Simulation summary

Compound & Space group & Case & Method & Atomic volume [A^3/atom] \\
\hline
HfOI2 & R3m & at 1 GPa & vdW-DF-cx & 23.0 \\
MgNbFe2 & Fm-3m & - & HISS & 16.2 \\
CS2 & Cmce & - & HSE06+D3 & 29.5 \\
ordered Ga0.4Al0.3In0.3P0.4Sb0.6 & Cm & - & PET-OMat-S (machine-learned potential) & 27.8 \\